Relaxed structures from a DFT study of O on N's site near the interface of Al2O3 on GaN(0001)

They can include metastable forms and reference structures, such as a clean host or a free molecule. Learned potentials proposed many of the starting structures, and made any amorphous part.

A periodic cell (Al104Ga150H8N149O159, charge +1), relaxed in HSE06:
570
Lattice="11.037 11.47 0 -11.92 11.47 0 -0.3313 -0.3754 23.6772" pbc="T T T"
N -3.619 5.5 0.043
N 0.793 10.089 0.039
N 0.351 21.56 0.04
N 2.524 4.007 0.078
N -0.526 4.787 0.124
N -3.181 13.928 0.121
N 8.299 13.929 0.116
N 2.083 15.477 0.077
N -0.966 16.258 0.127
N -4.061 16.97 0.065
N 0.335 1.69 0.196
N 4.746 6.269 0.178
N -4.518 8.557 0.153
N 6.96 8.557 0.16
N -7.575 9.366 0.186
N 3.903 9.367 0.187
N -5.382 11.644 0.238
N 6.097 11.645 0.237
N -0.106 13.159 0.195
N 4.305 17.738 0.171
N 1.682 7.065 0.257
N -1.435 7.834 0.291
N -2.324 10.891 0.281
N 9.154 10.892 0.282
N 1.241 18.535 0.258
N -1.876 19.303 0.298
Ga -8.934 10.628 0.74
Ga 2.543 10.631 0.74
Ga -6.764 12.952 0.671
Ga 4.717 12.958 0.672
Ga -9.764 13.666 0.699
Ga 1.718 13.667 0.699
Ga -4.57 15.203 0.662
Ga 6.912 15.211 0.672
Ga -7.615 15.94 0.748
Ga 3.87 15.942 0.748
Ga -1.005 3.012 0.77
Ga 1.221 5.245 0.798
Ga -1.904 6.005 0.8
Ga -4.924 6.752 0.77
Ga 3.475 7.579 0.817
Ga 0.339 8.359 0.832
Ga -5.812 9.827 0.825
Ga 5.664 9.834 0.824
Ga -0.513 11.337 0.795
Ga -3.621 12.197 0.849
Ga 7.858 12.205 0.85
Ga -1.442 14.479 0.767
Ga 0.787 16.714 0.797
Ga -2.337 17.477 0.795
Ga -5.371 18.227 0.765
Ga 3.04 19.046 0.818
Ga -0.097 19.831 0.832
Ga -0.955 22.811 0.796
Ga -2.795 9.084 0.881
Ga 8.684 9.091 0.88
N 2.112 2.205 2.673
N -0.977 2.976 2.722
N 4.304 4.493 2.715
N 1.227 5.266 2.743
N -4.949 6.791 2.731
N -8.939 10.625 2.708
N 2.54 10.625 2.707
N -0.525 11.377 2.739
N 10.953 11.378 2.74
N -6.736 12.915 2.667
N 4.743 12.916 2.665
N 1.671 13.675 2.672
N -1.417 14.445 2.723
N -4.525 15.199 2.694
N 6.953 15.202 2.675
N 3.864 15.964 2.713
N 0.785 16.736 2.744
N -1.867 6.018 2.752
N 6.53 6.789 2.751
N 3.437 7.566 2.757
N 0.353 8.334 2.768
N -2.756 9.094 2.805
N 8.723 9.096 2.807
N -5.831 9.858 2.763
N 5.647 9.857 2.764
N -3.632 12.164 2.779
N 7.847 12.165 2.778
N -2.31 17.487 2.771
N 2.994 19.036 2.756
N -0.089 19.803 2.77
Ga -8.492 12.408 3.339
Ga 2.991 12.409 3.34
Ga -6.292 14.684 3.325
Ga 5.199 14.69 3.33
Ga -4.081 16.969 3.266
Ga 0.352 1.702 3.357
Ga 2.541 3.978 3.358
Ga -0.539 4.753 3.385
Ga -3.639 5.502 3.358
Ga 4.75 6.273 3.35
Ga 1.668 7.046 3.391
Ga -1.422 7.805 3.387
Ga -4.522 8.57 3.403
Ga 6.958 8.583 3.397
Ga -7.61 9.36 3.37
Ga 3.866 9.362 3.369
Ga 0.796 10.114 3.4
Ga -2.297 10.883 3.395
Ga 9.18 10.893 3.396
Ga -5.413 11.655 3.365
Ga 6.066 11.662 3.364
Ga -0.083 13.166 3.356
Ga -3.185 13.948 3.363
Ga 8.284 13.96 3.368
Ga 2.11 15.448 3.357
Ga -0.969 16.215 3.38
Ga 4.322 17.746 3.356
Ga 1.234 18.517 3.391
Ga -1.859 19.287 3.382
Ga 0.355 21.588 3.399
N 0.347 1.695 5.316
N 2.541 3.985 5.318
N -0.535 4.75 5.339
N -3.63 5.518 5.31
N 4.768 6.283 5.309
N 1.667 7.041 5.34
N -1.415 7.809 5.338
N -4.512 8.59 5.346
N 6.976 8.581 5.343
N -7.613 9.359 5.322
N 3.87 9.354 5.322
N 0.786 10.106 5.344
N -2.291 10.885 5.343
N 9.186 10.882 5.345
N -5.401 11.658 5.316
N 6.079 11.651 5.315
N -8.496 12.41 5.301
N 2.984 12.406 5.301
N -0.093 13.164 5.316
N 8.299 13.942 5.325
N -3.176 13.954 5.323
N -6.273 14.707 5.291
N 5.201 14.695 5.292
N 2.096 15.453 5.317
N -0.987 16.217 5.338
O -4.07 16.988 5.313
N 4.316 17.761 5.31
N 1.219 18.512 5.341
N -1.868 19.275 5.337
N 0.341 21.577 5.344
Ga 4.304 4.497 5.933
Ga -4.948 6.796 5.949
Ga -6.739 12.911 5.949
Ga 4.745 12.92 5.947
Ga 6.965 15.21 5.95
Ga 3.875 15.97 5.925
Ga -0.087 -0.079 5.994
Ga 2.101 2.202 5.975
Ga -0.971 2.965 5.978
Ga 1.221 5.26 5.989
Ga -1.869 6.025 5.965
Ga 6.474 6.85 5.973
Ga -8.044 7.568 5.951
Ga 3.423 7.572 5.953
Ga 0.344 8.321 5.987
Ga -2.732 9.091 5.973
Ga 8.749 9.104 5.981
Ga -5.844 9.869 5.957
Ga 5.631 9.88 5.959
Ga -8.933 10.63 5.974
Ga 2.545 10.63 5.974
Ga -0.525 11.384 5.993
Ga -3.629 12.142 5.962
Ga 7.848 12.157 5.962
Ga 1.666 13.669 5.975
Ga -1.401 14.426 5.986
Ga -4.532 15.134 5.973
Ga 0.795 16.73 5.989
Ga -2.232 17.517 5.992
Ga -0.088 19.798 5.988
N 2.097 2.202 7.934
N -0.959 2.953 7.938
N -4.065 3.741 7.898
N 4.312 4.513 7.87
N -1.87 6.022 7.914
N -4.938 6.815 7.892
N 6.547 6.808 7.885
N -8.053 7.575 7.899
N 3.43 7.573 7.899
N 0.35 8.313 7.939
N -2.712 9.093 7.921
N -5.846 9.884 7.902
N 5.635 9.879 7.902
N -8.945 10.63 7.921
N 2.535 10.629 7.921
N -11.993 11.376 7.948
N -0.514 11.376 7.947
N -3.626 12.145 7.91
N 7.853 12.14 7.913
N -6.743 12.925 7.892
N 4.734 12.921 7.893
N 1.655 13.671 7.934
N -1.399 14.423 7.939
N -4.504 15.221 7.889
N 3.87 15.982 7.868
N -2.319 17.49 7.909
N -0.096 19.782 7.938
N -3.154 20.561 7.924
N 1.218 5.261 7.958
N 0.773 16.731 7.956
Ga -2.741 2.456 8.538
Ga 2.566 3.979 8.546
Ga -6.709 6.3 8.488
Ga 4.763 6.297 8.496
Ga -4.5 8.617 8.513
Ga 6.981 8.625 8.521
Ga -7.614 9.365 8.538
Ga 3.864 9.366 8.54
Ga -3.175 13.921 8.543
Ga -6.293 14.705 8.508
Ga 5.193 14.706 8.502
Ga 2.132 15.448 8.544
Ga 0.349 1.672 8.631
Ga -0.575 4.75 8.579
Ga -3.635 5.53 8.556
Ga 1.676 7.056 8.576
Ga -1.412 7.789 8.583
Ga -10.687 10.086 8.615
Ga 0.792 10.083 8.614
Ga -2.282 10.879 8.577
Ga 9.196 10.886 8.58
Ga -5.408 11.672 8.553
Ga 6.071 11.676 8.554
Ga -8.499 12.403 8.584
Ga 2.983 12.402 8.583
Ga -0.087 13.137 8.633
Ga -1.009 16.214 8.586
Ga -4.076 16.999 8.568
Ga 1.238 18.527 8.577
Ga -1.852 19.267 8.592
N -6.694 6.321 10.41
N 4.788 6.321 10.411
N -4.487 8.67 10.443
N 6.991 8.667 10.445
N -6.285 14.73 10.426
N 5.191 14.728 10.426
N -2.737 2.459 10.472
N 2.602 3.979 10.504
N -3.663 5.535 10.516
N -1.406 7.755 10.536
N -7.624 9.379 10.476
N 3.855 9.377 10.477
N -2.259 10.889 10.522
N 9.22 10.887 10.524
N -5.43 11.721 10.497
N 6.048 11.719 10.498
N -8.52 12.4 10.537
N 2.957 12.399 10.537
N -3.178 13.933 10.47
N 2.159 15.449 10.503
N -4.103 17.006 10.516
N -1.849 19.223 10.537
N 0.347 1.639 10.626
N -0.601 4.747 10.551
N 1.702 7.031 10.557
N -10.674 10.02 10.577
N 0.805 10.02 10.577
N -0.095 13.109 10.626
N -1.044 16.218 10.551
N 1.258 18.501 10.557
Ga -4.086 3.722 11.049
Ga 1.223 5.219 11.006
Ga 0.785 16.69 11.007
Ga -1.004 2.933 11.143
Ga 4.377 4.558 11.075
Ga -4.964 6.873 11.067
Ga 6.514 6.874 11.076
Ga -7.984 7.589 11.082
Ga 3.492 7.59 11.085
Ga -2.703 9.111 11.089
Ga 8.776 9.113 11.094
Ga -5.845 9.924 11.059
Ga 5.632 9.926 11.062
Ga -1.444 14.401 11.146
Ga -4.527 15.191 11.054
Ga 3.938 16.028 11.071
Ga 2.124 2.217 11.207
Ga -8.937 10.616 11.209
Ga 2.54 10.617 11.209
Ga -3.637 12.145 11.165
Ga 7.841 12.147 11.168
Ga -6.769 12.993 11.163
Ga 4.708 12.995 11.163
Ga 1.684 13.687 11.207
Ga -1.944 6.024 11.271
Ga 0.34 8.238 11.253
Ga -11.985 11.274 11.297
Ga -0.507 11.271 11.297
Ga -2.382 17.494 11.278
Ga -0.098 19.709 11.255
H -3.595 12.122 12.704
H 7.878 12.105 12.707
O 1.094 5.036 12.836
O -4.885 7.396 12.828
O 6.597 7.395 12.833
O 0.648 16.506 12.834
O -7.587 7.511 12.881
O 3.895 7.51 12.881
O -2.395 8.967 12.918
O -6.144 9.999 12.873
O 5.335 9.997 12.875
O -7.115 13.41 12.93
O 4.36 13.406 12.933
O -4.603 14.848 12.872
O 6.873 14.843 12.87
O -7.155 16.248 12.919
O 4.32 16.245 12.919
O -2.835 20.435 12.919
O 1.838 2.467 13.044
O 1.396 13.937 13.044
O -1.087 3.01 13.078
O -2.442 6.141 13.132
O -0.24 10.713 13.093
O -8.918 10.841 13.094
O 2.561 10.839 13.094
O -1.529 14.481 13.077
O -2.882 17.608 13.132
O -0.681 22.183 13.092
O 0.231 7.856 13.161
O -0.212 19.325 13.161
Al -3.329 7.68 13.661
Al -6.32 14.775 13.745
Al 5.159 14.774 13.743
Al -3.767 19.149 13.668
Al 0.505 3.597 13.789
Al -6.175 8.387 13.803
Al 5.304 8.387 13.806
Al 0.065 15.066 13.79
Al -2.759 2.907 13.886
Al 4.034 6.078 13.915
Al 0.837 6.382 13.941
Al -7.309 10.892 13.937
Al 4.168 10.894 13.939
Al -3.2 14.375 13.887
Al 3.594 17.548 13.912
Al 0.397 17.852 13.941
Al -0.903 9.21 14.067
Al -1.342 20.682 14.068
Al -10.345 11.14 14.312
Al 1.133 11.14 14.312
Al -9.09 13.873 14.534
Al 2.392 13.872 14.533
O -3.266 12.803 14.748
O 8.214 12.804 14.749
O -0.289 5.238 14.827
O 2.434 6.203 14.755
O -4.505 8.625 14.848
O -0.731 16.707 14.826
O 1.993 17.671 14.752
Al -2.142 5.743 14.913
O 6.974 8.625 14.85
Al -2.581 17.21 14.915
O -7.218 9.423 14.972
O 4.259 9.423 14.973
O -6.391 11.945 15.006
O 5.088 11.944 15.009
O -7.801 15.055 14.999
O 3.679 15.052 15.002
O -6.389 6.869 15.054
O 5.091 6.868 15.055
O -1.836 7.628 15.101
O -2.28 19.095 15.101
O 0.419 0.784 15.182
O -2.507 4.027 15.179
O 0.709 9.626 15.234
O -2.031 10.252 15.212
O 9.448 10.252 15.213
O -8.881 12.221 15.222
O 2.598 12.22 15.222
O -0.022 12.255 15.181
O -5.263 14.449 15.219
O 6.216 14.449 15.22
O -2.949 15.495 15.179
O 0.266 21.095 15.233
O 1.347 3.148 15.357
Al -1.774 11.978 15.37
Al 9.704 11.978 15.37
O 0.907 14.618 15.357
Al -4.898 12.643 15.583
Al 6.581 12.644 15.584
O -3.95 5.947 15.663
O -4.391 17.417 15.663
Al -3.509 9.642 15.933
Al 7.97 9.642 15.936
Al -4.973 7.329 16.12
Al 6.505 7.328 16.122
Al -4.017 4.226 16.287
Al -4.458 15.695 16.286
Al 2.425 6.494 16.505
O -4.221 11.094 16.546
O 7.259 11.095 16.548
Al -7.421 12.312 16.496
Al 4.058 12.312 16.498
Al 1.987 17.964 16.501
Al 0.623 1.981 16.639
Al -0.158 5.073 16.63
Al 0.182 13.45 16.64
Al -0.595 16.543 16.629
Al -7.405 9.16 16.66
Al 4.072 9.16 16.661
Al -7.578 15.428 16.727
Al 3.901 15.426 16.73
O -1.151 1.457 16.837
O -8.888 8.219 16.84
O 2.589 8.219 16.842
O -1.594 12.929 16.835
O 0.748 6.507 16.885
Al 0.973 9.089 16.888
O 0.308 17.981 16.878
Al 0.531 20.553 16.886
O -1.747 5.828 16.961
Al -1.863 7.611 17.021
O -2.185 17.295 16.96
Al -2.306 19.078 17.022
O -3.508 8.281 17.079
O 7.97 8.28 17.08
O -5.771 12.904 17.197
O 5.708 12.905 17.199
O -6.151 8.056 17.349
O -8.104 13.836 17.288
O 3.373 13.834 17.292
O 3.229 5.215 17.413
O 5.328 8.055 17.351
O -0.714 8.9 17.438
O -6.001 15.987 17.367
O 5.478 15.987 17.37
O 2.785 16.684 17.412
O -1.157 20.367 17.438
O 0.001 3.567 17.512
O -7.503 10.755 17.459
O 3.977 10.754 17.46
O -0.441 15.038 17.513
O -2.974 3.824 17.771
O -3.416 15.294 17.773
Al -1.926 2.459 18.027
Al -2.368 13.929 18.027
Al -4.775 11.829 18.066
Al 6.704 11.831 18.068
O -10.415 12.873 18.129
O 1.057 12.872 18.13
O -9.934 9.85 18.472
O 1.548 9.852 18.474
Al -2.419 5.36 18.698
Al -2.858 16.828 18.698
O -3.428 12.65 18.751
O 8.052 12.649 18.751
O -1.784 7.219 19.002
Al -8.631 13.791 18.971
Al 2.856 13.794 18.979
O -2.228 18.681 19.002
Al -6.413 7.683 19.064
Al 5.067 7.683 19.065
Al -1.208 9.309 19.117
Al -1.646 20.784 19.115
O -5.574 10.796 19.247
O 5.906 10.794 19.248
Al -10.391 11.448 19.206
Al 1.086 11.449 19.206
Al -6.032 16.109 19.189
Al 5.447 16.111 19.196
O -0.636 11.025 19.314
O -1.076 22.498 19.311
Al 0.305 3.473 19.383
O 2.133 3.681 19.362
Al 2.926 5.324 19.375
O -6.835 6.016 19.419
O 4.647 6.014 19.422
O -7.74 8.816 19.427
O 3.741 8.815 19.429
O -2.798 10.122 19.374
O 8.683 10.119 19.377
Al -7.392 10.654 19.356
Al 4.087 10.654 19.357
Al -0.134 14.938 19.383
O 1.692 15.15 19.363
Al 2.483 16.794 19.375
O -0.925 2.204 19.501
O -0.776 4.961 19.456
O 1.668 6.646 19.459
O -1.369 13.673 19.502
O -1.219 16.427 19.464
O 1.222 18.115 19.458
O -8.532 12.074 19.602
O 2.947 12.073 19.602
O -3.947 5.204 19.707
Al 1.935 8.449 19.652
Al -2.065 11.974 19.682
Al 9.415 11.977 19.683
O -7.115 14.75 19.677
O 4.363 14.749 19.677
O -4.39 16.67 19.709
Al 1.492 19.919 19.651
Al -0.203 6.668 19.817
Al -0.647 18.137 19.819
O -4.992 8.104 19.945
O 6.487 8.102 19.948
Al -4.371 9.692 19.873
Al 7.109 9.691 19.874
O 0.107 8.504 20.084
O -0.339 19.974 20.084
O -10.343 11.188 21.138
O 1.136 11.188 21.138
O 0.532 3.626 21.313
O 3.046 5.139 21.307
O -7.507 10.623 21.324
O 3.973 10.623 21.325
O 0.091 15.093 21.315
O 2.601 16.611 21.305
O -2.607 12.104 21.416
O 8.873 12.103 21.416
O -5.192 13.574 21.361
O 6.288 13.57 21.355
O -9.447 8.651 21.471
O 2.033 8.651 21.472
O 5.36 16.248 21.538
O -2.52 3.86 21.59
O -0.702 6.32 21.559
O -4.242 9.76 21.642
O 7.238 9.756 21.645
O -8.515 13.756 21.555
O 2.961 13.756 21.551
Al -6.687 14.42 21.551
Al 4.795 14.419 21.557
O -2.964 15.331 21.598
O -6.117 16.247 21.551
Al -4.323 16.6 21.644
O -1.144 17.791 21.563
Al -3.88 5.132 21.651
O -3.464 6.922 21.73
O -6.655 7.644 21.749
O -1.453 9.263 21.749
Al -8.76 11.926 21.673
Al 2.719 11.927 21.673
O -3.906 18.387 21.739
O 4.825 7.644 21.754
Al 0.472 9.593 21.765
O -1.895 20.731 21.755
Al 0.031 21.063 21.766
Al 2.232 3.645 21.859
Al -0.875 4.522 21.914
Al -4.853 8.07 21.891
Al 6.625 8.07 21.891
Al -3.577 13.606 21.906
Al 7.901 13.609 21.906
Al 1.793 15.115 21.859
Al -1.315 15.992 21.912
Al 4.474 5.899 21.988
Al -7.821 9.005 22.006
Al 3.657 9.007 22.006
Al 4.034 17.368 21.985
Al -1.855 7.526 22.142
Al -2.717 10.477 22.137
Al 8.762 10.479 22.139
Al -2.297 18.997 22.146
H -0.02 1.295 22.854
H 1.346 6.717 22.916
H -5.678 11.235 22.896
H 5.801 11.24 22.895
H -0.458 12.764 22.854
H 0.907 18.188 22.917
N -8.83 11.983 23.653
N 2.65 11.984 23.653
N -6.664 14.337 23.665
N 4.816 14.338 23.656
